wurtzite GaN, In-Be pair ($\mathrm{In_{Ga}}$–$\mathrm{Be_{Ga}}$), charge 0, spin 1/2, about C1 symmetry, nucleus: Ga with 4 N at 1.91 to 1.94 Å, 1.94 Å from the atom with the most spin by HSE06 (remark: the isotropic part lacks core polarization) -> principal ⁶⁹Ga hyperfine value (smallest in size) -94.0 MHz, principal ⁶⁹Ga hyperfine value (middle in size) -94.8 MHz, principal ⁶⁹Ga hyperfine value (largest in size) -96.4 MHz